- hexagonal La2O3, Hf_La–Hf_La complex, charge -1, spin 1/2, about C1 symmetry, nucleus: La with 7 O at 2.29 to 2.66 Å, 6.62 Å from the atom with the most spin: HSE (remark: this charge is never the stable one; the cell is far too small for this state; the isotropic part lacks core polarization) isotropic hyperfine constant a_iso of ¹³⁹La 22.6 MHz, axial component T of the ¹³⁹La A-tensor (A∥ = a_iso + 2T) -0.43 MHz